{"formula": "ZrNi2SiGe", "sg": "I4mm", "case": "1 + 1 superlattice", "xc": "SevenNet-l3i5 (machine-learned potential)", "bulk modulus [GPa]": 156}
{"formula": "barium zirconium niobium oxide (Ba2ZrNbO6)", "sg": "P4/mmm", "case": "superlattice with 1/1 periodicity", "xc": "MACE-MPA-0 (machine-learned potential)", "bulk modulus [GPa]": 149}
{"formula": "scandium tantalum niobium nitride (Sc2TaNbN4)", "sg": "P3m1", "case": "superlattice with 3/3 periodicity", "xc": "PET-MAD-S 1.6 (machine-learned potential)", "bulk modulus [GPa]": 254}
{"formula": "intermetallic IrRhCo8", "sg": "P2_1/m", "case": "superlattice with 2/2 periodicity", "xc": "PET-OMat-S (machine-learned potential)", "bulk modulus [GPa]": 164}
{"formula": "tantalum niobium boride (TaNbB4)", "sg": "P6/mmm", "case": "superlattice with 2/2 periodicity", "xc": "PET-OMAD-S (machine-learned potential)", "bulk modulus [GPa]": 263}
{"formula": "lithium cobalt iridium silicide (LiCoIrSi)", "sg": "F-43m", "case": "superlattice with 1/1 periodicity", "xc": "SevenNet-0 (machine-learned potential)", "bulk modulus [GPa]": 185}
{"formula": "copper nickel zinc germanide (CuNiZn2Ge)", "sg": "P2/c", "case": "superlattice with 2/2 periodicity", "xc": "MACE-MPA-0 (machine-learned potential)", "bulk modulus [GPa]": 102}
{"formula": "Zn4SeTe3", "sg": "R3m", "xc": "Stillinger-Weber (force field)", "bulk modulus [GPa]": 64}
{"formula": "intermetallic W4Cr", "sg": "R-3m", "xc": "MACE-MPA-0 (machine-learned potential)", "bulk modulus [GPa]": 337}
{"formula": "intermetallic Mg5Cd5Y2", "sg": "Pmma", "case": "superlattice with 2/2 periodicity", "xc": "PET-OMat-S (machine-learned potential)", "bulk modulus [GPa]": 42}
{"formula": "B2 MoW", "sg": "Pm-3m", "case": "1 + 1 superlattice", "xc": "EAM (force field)", "bulk modulus [GPa]": 295}
{"formula": "ytterbium bismuth oxide (Yb4Bi2O)", "sg": "I4/mmm", "xc": "SevenNet-l3i5 (machine-learned potential)", "bulk modulus [GPa]": 53}
{"formula": "RbKO2", "sg": "C2/m", "case": "2 + 2 superlattice", "xc": "PBEsol", "bulk modulus [GPa]": 34}
{"formula": "AgInSeS", "sg": "R-3m", "case": "superlattice with 2/2 periodicity", "xc": "PBEsol", "bulk modulus [GPa]": 79}
{"formula": "molybdenum aluminum nitride (Mo2AlN)", "sg": "P-6m2", "xc": "PET-MAD-S 1.6 (machine-learned potential)", "bulk modulus [GPa]": 198}
{"formula": "Ca2SnPbAsP", "sg": "P4mm", "case": "1 + 1 superlattice", "xc": "LDA", "bulk modulus [GPa]": 50}